HSE06 gives the point defect In_Hf in polar orthorhombic HfO₂ [Pca2₁, No. 29] (charge 0, spin 1/2, about C1 symmetry, nucleus: O with 3 Hf at 2.05 to 2.15 Å, 4.92 Å from the atom with the most spin) (remark: a lower, rearranged state exists; the electron may be partly the host's own) a p-projected spin magnetization within the atom's PAW sphere of 0.020 electrons.

HSE06 predicts that the Ge_Zr–Hf_Zr complex in monoclinic ZrO₂ (charge -1, spin 1/2, about C1 symmetry, nucleus: O with 3 Zr at 2.08 to 2.19 Å, 2.57 Å from the atom with the most spin) (remark: this charge is never the stable one) has a p-projected spin magnetization within the atom's PAW sphere of 0.023 electrons.

HSE06 gives the B_Si–Hf_Si complex in β-Si₃N₄ [P6₃/m, No. 176] (charge 0, spin 1/2, about Cs symmetry, nucleus: N with 3 Si at 1.75 to 1.76 Å, 2.82 Å from the atom with the most spin, mean of 2 alike) a p-projected spin magnetization within the atom's PAW sphere of 0.058 electrons.

HSE06 predicts that the Ge_Al–V_N complex in 2H-AlN (charge +1, spin 1/2, about Cs symmetry, nucleus: N with 3 Al at 1.90 to 1.92 Å and 1 Ge at 1.93 Å, 1.93 Å from the atom with the most spin, mean of 2 alike) has a p-projected spin magnetization within the atom's PAW sphere of 0.032 electrons.

HSE06 gives the C_Si–Kᵢ complex in α-quartz SiO₂ [P3₂21, No. 154] (charge 0, spin 1/2, about C1 symmetry, nucleus: O with 1 C at 1.38 Å, 1 Si at 1.64 Å and 1 K at 2.80 Å, 1.38 Å from the atom with the most spin) a p-projected spin magnetization within the atom's PAW sphere of 0.063 electrons.

HSE06 predicts that the point defect W_Ga in wurtzite GaN [P6₃mc, No. 186] (charge +1, spin 1, about C3v symmetry, nucleus: N with 1 W at 1.98 Å and 3 Ga at 1.98 to 1.99 Å, 1.98 Å from the atom with the most spin, mean of 3 alike) has a p-projected spin magnetization within the atom's PAW sphere of 0.005 electrons.

HSE06 gives Tc on Mg's site in MgO [Fm-3m] (charge +2, spin 3/2, about Oh symmetry, nucleus: O with 1 Tc at 2.02 Å and 5 Mg at 2.15 to 2.24 Å, 2.02 Å from the atom with the most spin, mean of 6 alike) a p-projected spin magnetization within the atom's PAW sphere of 0.056 electrons.

HSE06 gives the N_O–Y_Ge complex in quartz-type GeO₂ (charge 0, spin 1, about C1 symmetry, nucleus: O with 2 Ge at 1.75 Å, 3.17 Å from the atom with the most spin) a p-projected spin magnetization within the atom's PAW sphere of 0.006 electrons.

HSE06 gives the C_O–Zr_Al complex in α-Al₂O₃ [R-3c, No. 167] (charge 0, spin 1/2, about C1 symmetry, nucleus: O with 4 Al at 1.86 to 1.97 Å, 2.63 Å from the atom with the most spin) a p-projected spin magnetization within the atom's PAW sphere of 0.024 electrons.

HSE06 gives Li on Ga's site next to Sn on Ga's site in beta-Ga2O3 [C2/m] (charge 0, spin 1/2, on the Ga site with 6 O at a mean 2.00 Å and the Ga site with 6 O at a mean 2.00 Å, about C1 symmetry, nucleus: O with 2 Ga at 1.90 to 2.05 Å and 1 Li at 2.15 Å, with the most spin) a p-projected spin magnetization within the atom's PAW sphere of 0.707 electrons.

HSE06 gives the point defect Re_Zn in wurtzite ZnO [P6₃mc, No. 186] (charge +3, spin 1, about C3v symmetry, nucleus: O with 1 Re at 2.00 Å and 3 Zn at 2.09 Å, 2.0 Å from the atom with the most spin) a p-projected spin magnetization within the atom's PAW sphere of 0.072 electrons.

HSE06 predicts that the point defect Cr_Ti in rutile TiO₂ (charge +1, spin 1/2, about C1 symmetry, nucleus: O with 1 Cr at 1.90 Å and 2 Ti at 1.92 to 2.07 Å, 1.9 Å from the atom with the most spin) has a p-projected spin magnetization within the atom's PAW sphere of -0.009 electrons.

HSE06 gives the point defect Sc_Si in sinoite (Si₂N₂O) (charge 0, spin 1/2, about C1 symmetry, nucleus: N with 3 Si at 1.72 to 1.73 Å, 2.76 Å from the atom with the most spin) a p-projected spin magnetization within the atom's PAW sphere of 0.029 electrons.

HSE06 gives the point defect V_B in hexagonal BN (at the measured lattice, charge 0, spin 1/2, about C2v symmetry, nucleus: N with 2 B at 1.41 Å, 2.76 Å from the atom with the most spin) (remark: may be spin-contaminated) a p-projected spin magnetization within the atom's PAW sphere of -0.510 electrons.

HSE06 predicts that Sr on Hf's site next to Ta on Hf's site in HfZrO4 [Pc] (polar orthorhombic phase, Hf and Zr in alternate (001) planes, charge 0, spin 1/2, about C1 symmetry, nucleus: O with 1 O at 2.08 Å, 2 Zr at 2.20 to 2.33 Å and 2 Hf at 2.21 to 2.24 Å, 2.08 Å from the atom with the most spin) (remark: this charge is never the stable one) has a p-projected spin magnetization within the atom's PAW sphere of 0.308 electrons.

HSE06 gives Fe on La's site in hexagonal La2O3 [P-3m1] (charge 0, spin 5/2, about C3v symmetry, nucleus: O with 1 Fe at 1.90 Å and 3 La at 2.51 to 2.59 Å, 1.9 Å from the atom with the most spin, mean of 3 alike) a p-projected spin magnetization within the atom's PAW sphere of 0.149 electrons.